First-principles data

[r2SCAN meta-GGA] amorphous Fe66P16B10Nb8 (remark: a learned potential made the glass): density = 7.127 g/cm³, mean coordination = 11.9, mean bond length = 2.545 Å, formation energy = -0.117 eV/atom
[r²SCAN+rVV10] amorphous Si54Na30B16 oxide (remark: a learned potential made the glass): density = 2.264 g/cm³, Young's modulus = 44.6 GPa, mean coordination of the cations = 4.13, mean bond length = 1.879 Å, formation energy = -2.74 eV/atom
[r2SCAN meta-GGA] amorphous Fe-Co-B-Zr (28 at.% Co, 6 at.% B and 6 at.% Zr, balance Fe) (remark: a learned potential made the glass): density = 7.790 g/cm³, mean coordination = 12.5, mean bond length = 2.578 Å, formation energy = 0.0392 eV/atom
[a learned potential] amorphous SiLaON (30.2 at.% Si, 7.5 at.% La, 43.6 at.% O and 18.7 at.% N): density = 3.459 g/cm³, number density = 72.98 atoms/nm³, mean coordination of the cations = 4.586
[r²SCAN+rVV10] amorphous As-Te-Sb-Se (30 at.% Te, 20 at.% Sb and 9 at.% Se, balance As) (remark: a learned potential made the glass): density = 5.455 g/cm³, Young's modulus = 23.8 GPa, mean coordination = 2.70, mean bond length = 2.672 Å, formation energy = 0.0531 eV/atom
[r2SCAN meta-GGA] amorphous Fe48Co29B18Hf5 (remark: a learned potential made the glass): density = 8.367 g/cm³, mean coordination = 12.2, mean bond length = 2.491 Å, formation energy = -0.0177 eV/atom
[r²SCAN+rVV10] amorphous Ag24Se76 (remark: a learned potential made the glass): density = 5.663 g/cm³, Young's modulus = 25.4 GPa, mean coordination = 3.41, mean bond length = 2.594 Å, formation energy = 0.0540 eV/atom
[r²SCAN+rVV10] amorphous Si-Ti-O (cation ratio Si:Ti = 95:5) (remark: a learned potential made the glass): density = 2.240 g/cm³, Young's modulus = 67.0 GPa, mean coordination of the cations = 4.03, mean bond length = 1.632 Å, formation energy = -2.99 eV/atom
[r2SCAN meta-GGA] amorphous Co63B24Nb13 (remark: a learned potential made the glass): density = 8.297 g/cm³, mean bond length = 2.442 Å, formation energy = -0.0501 eV/atom
[r²SCAN+rVV10] amorphous Hf86Si14 oxide (remark: a learned potential made the glass): density = 8.420 g/cm³, Young's modulus = 134 GPa, mean coordination of the cations = 6.01, mean bond length = 2.059 Å, formation energy = -3.61 eV/atom
[r2SCAN meta-GGA] amorphous Co-B-Fe-Ta (12 at.% B, 11 at.% Fe and 10 at.% Ta, balance Co) (remark: a learned potential made the glass): density = 9.771 g/cm³, mean coordination = 12.2, mean bond length = 2.499 Å, formation energy = 0.0304 eV/atom
[r2SCAN meta-GGA] amorphous Fe-B-Ni (10 at.% B and 8 at.% Ni, balance Fe) (remark: a learned potential made the glass): density = 7.596 g/cm³, mean coordination = 12.5, mean bond length = 2.525 Å, formation energy = 0.0706 eV/atom
[a learned potential] amorphous S-Sb-Ge-Ga (16 at.% Sb, 11.5 at.% Ge and 10 at.% Ga, balance S): density = 3.401 g/cm³, number density = 37.34 atoms/nm³, mean coordination = 2.678
[r²SCAN+rVV10] amorphous Hf57Ti23Mg20 oxide (remark: a learned potential made the glass): density = 7.288 g/cm³, Young's modulus = 136 GPa, mean coordination of the cations = 5.93, mean bond length = 2.055 Å, formation energy = -3.51 eV/atom
[r²SCAN+rVV10] amorphous Zn55Ge30W15 oxide (remark: a learned potential made the glass): density = 5.404 g/cm³, Young's modulus = 72.0 GPa, mean coordination of the cations = 4.43, mean bond length = 1.899 Å, formation energy = -1.80 eV/atom
[r²SCAN+rVV10] amorphous titanium lead oxide (Ti0.9Pb0.1O1.9) (remark: a learned potential made the glass): density = 4.600 g/cm³, Young's modulus = 116 GPa, mean coordination of the cations = 5.83, mean bond length = 2.035 Å, formation energy = -3.17 eV/atom
[r²SCAN+rVV10] amorphous SiYON (28.2 at.% Si, 12.1 at.% Y, 29.8 at.% O and 29.8 at.% N) (remark: a learned potential made the glass): density = 3.647 g/cm³, Young's modulus = 132 GPa, mean coordination of the cations = 4.73, mean bond length = 1.976 Å, formation energy = -2.25 eV/atom
[r2SCAN meta-GGA] amorphous Co-Fe-B-Y (24 at.% Fe, 18 at.% B and 10 at.% Y, balance Co) (remark: a learned potential made the glass): density = 7.313 g/cm³, mean bond length = 2.545 Å, formation energy = -0.0180 eV/atom
[r²SCAN+rVV10] amorphous zinc tungsten germanium oxide (W/(Zn+W+Ge) = 0.15, Ge/(Zn+W+Ge) = 0.13) (remark: a learned potential made the glass): density = 5.763 g/cm³, Young's modulus = 73.3 GPa, mean coordination of the cations = 4.42, mean bond length = 1.936 Å, formation energy = -1.78 eV/atom
[r²SCAN+rVV10] amorphous Te-Se-P-Ge (35 at.% Se, 15 at.% P and 8 at.% Ge, balance Te) (remark: a learned potential made the glass): density = 4.791 g/cm³, Young's modulus = 18.5 GPa, mean coordination = 2.39, mean bond length = 2.519 Å, formation energy = 0.0325 eV/atom
[r²SCAN+rVV10] amorphous La75Ti25 oxide (remark: a learned potential made the glass): density = 5.828 g/cm³, Young's modulus = 87.9 GPa, mean coordination of the cations = 6.54, mean bond length = 2.377 Å, formation energy = -3.65 eV/atom
[r²SCAN+rVV10] amorphous GeTe3Se6 (remark: a learned potential made the glass): density = 4.777 g/cm³, Young's modulus = 15.9 GPa, mean coordination = 2.29, mean bond length = 2.507 Å, formation energy = 0.0104 eV/atom
[r²SCAN+rVV10] amorphous boron silicon phosphorus oxide (Si/(B+Si+P) = 0.26, P/(B+Si+P) = 0.05) (remark: a learned potential made the glass): density = 2.066 g/cm³, Young's modulus = 37.2 GPa, mean coordination of the cations = 3.32, mean bond length = 1.456 Å, formation energy = -2.63 eV/atom
[r2SCAN meta-GGA] amorphous W-B-Ir-Mo (40 at.% B, 10 at.% Ir and 5 at.% Mo, balance W) (remark: a learned potential made the glass): density = 15.31 g/cm³, mean coordination = 11.2, mean bond length = 2.558 Å, formation energy = -0.00966 eV/atom
[r²SCAN+rVV10] amorphous Te-Ge-Se (35 at.% Ge and 26 at.% Se, balance Te) (remark: a learned potential made the glass): density = 4.996 g/cm³, Young's modulus = 21.2 GPa, mean coordination = 2.72, mean bond length = 2.551 Å, formation energy = -0.0436 eV/atom
[r2SCAN meta-GGA] amorphous Fe-Ni-P-C (30 at.% Ni, 14 at.% P and 6 at.% C, balance Fe) (remark: a learned potential made the glass): density = 7.512 g/cm³, mean coordination = 11.9, mean bond length = 2.502 Å, formation energy = -0.0404 eV/atom
[r²SCAN+rVV10] amorphous titanium aluminum oxide (Al/(Ti+Al) = 0.49) (remark: a learned potential made the glass): density = 3.668 g/cm³, Young's modulus = 148 GPa, mean coordination of the cations = 5.26, mean bond length = 1.893 Å, formation energy = -3.26 eV/atom
[r²SCAN+rVV10] amorphous tantalum bismuth oxide (Ta0.76Bi0.24O2.26) (remark: a learned potential made the glass): density = 7.770 g/cm³, Young's modulus = 76.0 GPa, mean coordination of the cations = 5.62, mean bond length = 2.041 Å, formation energy = -2.73 eV/atom
[r²SCAN+rVV10] amorphous yttrium boron silicon oxide (B/(Y+B+Si) = 0.31, Si/(Y+B+Si) = 0.31) (remark: a learned potential made the glass): density = 3.562 g/cm³, Young's modulus = 77.6 GPa, mean coordination of the cations = 4.78, mean bond length = 1.957 Å, formation energy = -3.21 eV/atom
[r²SCAN+rVV10] amorphous silicon yttrium aluminum boron oxide (Y/(Si+Y+Al+B) = 0.26, Al/(Si+Y+Al+B) = 0.24, B/(Si+Y+Al+B) = 0.07) (remark: a learned potential made the glass): density = 3.313 g/cm³, Young's modulus = 89.7 GPa, mean coordination of the cations = 4.70, mean bond length = 1.905 Å, formation energy = -3.22 eV/atom
[r2SCAN meta-GGA] amorphous Co-Ta-Ga (20 at.% Ta and 8 at.% Ga, balance Co) (remark: a learned potential made the glass): density = 11.18 g/cm³, mean coordination = 12.4, mean bond length = 2.607 Å, formation energy = 0.0241 eV/atom
[r²SCAN+rVV10] amorphous Se-As-Ge (26 at.% As and 18 at.% Ge, balance Se) (remark: a learned potential made the glass): density = 4.354 g/cm³, Young's modulus = 18.3 GPa, mean coordination = 2.62, mean bond length = 2.413 Å, formation energy = -0.104 eV/atom